Calculated properties

r2SCAN predicts that W at the Σ13 (510)[001] STGB in bcc Mo (substitutional at a Mo site 2.2 Å from the GB plane, one solute per 0.76 nm²) (remark: this method missed its lab check) has a segregation energy relative to a substitutional site in bulk Mo (negative = favorable segregation) of 0.07 eV.
r2SCAN gives interfacial S in the Mo(110)/N-TiN(111) coincidence interface (N-terminated TiN) (solute coverage 1 atom per 0.98 nm², 14:13 coincidence cell, 0.8° rotation, TiN strained 0.2% and -2.7%) (remark: not checked against measurements; an idealized interface, with no sites tried inside the TiN) a solute segregation energy to the lowest-energy site from a substitutional site in bulk Mo (negative if bound) of -1.03 eV.
r2SCAN predicts that Mg-segregated Mo(110)/Ru(0001) coincidence interface (substituting on the most open Mo site, one solute atom per 1.05 nm², matched at 15:16 surface cells, rotated by 24.7°, Ru strained by 3% and 0.9%) (remark: not checked against measurements; an idealized interface, with no sites tried inside the Ru) has a segregation energy relative to a substitutional site in bulk Mo (negative = favorable segregation) of -0.30 eV.